Formula  Symmetry  System  Theory  Remark  Work function [eV]
AuAg8(100) slab  I4/mmm, No. 139  4.3 Å thick  DFT (PBEsol)  doubtful  4.3
FeGaAl(100) slab  I4mm, No. 107  12.1 Å thick  MGGAC  -  4.3
Sc4C2SbTe(11-20) slab  P-6m2, No. 187  8.6 Å thick  DFT (r2SCAN)  -  3.9
Pd4Te(110) slab  P-42_1c, No. 114  15.2 Å thick  optB88-vdW  -  4.8
Pd6CuGa5(001) slab  P2/m, No. 10  12.3 Å thick  hybrid DFT (HSE06)  -  4.7
CuFeSb  -  (100) film, about 8 Å thick  rVV10  -  4.6
Ga3AlBAs5(100) slab  Imm2, No. 44  5.8 Å thick  DFT (r2SCAN)  -  5.1
LaIr(10-10) slab  P6_3/mmc, No. 194  7.7 Å thick  TM  -  2.1
ordered InP0.5As0.5(110) slab  P4/mmm, No. 123  8.3 Å thick  PBEsol+D3(BJ)  -  4.8
Sc6MnAs2  -  thin (10-10)-oriented layer, with a thickness of about 12 Å, orientation given in the ordered crystal's own axes  HSE03  -  2.9
Ta11Ru(001) slab  Immm, No. 71  6.9 Å thick  hybrid DFT (HSE06)  -  4.9
MgCu6Zn6(10-11) slab  P6/mmm, No. 191  3.8 Å thick  DFT (r2SCAN)  -  4.2
CrRu3(11-20) slab  P-6m2, No. 187  6.7 Å thick  DFT (r2SCAN)  -  4.4
ordered InAs0.25Sb0.75(010) slab  C2/m, No. 12  10.4 Å thick  DFT (PBEsol)  -  4.4
Ta4Cr  -  thin (100)-oriented layer, ~7 Å thick ({210} of the parent cubic lattice), outermost Ta replaced by Nb  SCAN+rVV10  -  4.0
U2Ni3Al(10-10) slab  P6_3/mmc, No. 194  4.5 Å thick  DFT (r2SCAN)  doubtful  3.1
CoPt2Cu  -  thin (110)-oriented layer, approx. thickness 8 Å, Ir instead of the outermost Co  hybrid DFT (HSE06)  -  5.2
Hf3NbN4  R-3m  (11-20) surface, 6.3 Å film  DFT (PBEsol)  -  3.4
SrNi2Ga2(010) slab  Fddd, No. 70  7.8 Å thick  optPBE-vdW  -  3.7
ordered Hf0.8Zr0.2Fe(110) slab  P4/mmm, No. 123  8.8 Å thick  DFT (r2SCAN)  doubtful  4.3
Hf2NiAsP(10-10) slab  P6_3/mmc, No. 194  6.5 Å thick  DFT (LDA)  -  3.9
AgSn(100) slab  I4/m, No. 87  15.9 Å thick  GAM  -  4.0
TaCoAl2(110) slab  P4/mmm, No. 123  12.0 Å thick  hybrid DFT (HSE06)  doubtful  4.4
K2NaZnF6(110) slab  Fm-3m, No. 225  8.8 Å thick  hybrid DFT (HSE06)  -  8.6